Calculations on rhombohedral MgGe3Se6 in R3, no. 146 with r²SCAN+rVV10 yield a density of 4.99 g/cm³, an energy above competing phases of 51 meV/atom and a cohesive energy of 3.50 eV/atom.
With r²SCAN, we obtain for hexagonal RePt intermetallic in P-6m2, no. 187 an energy of formation of -0.01 eV/atom.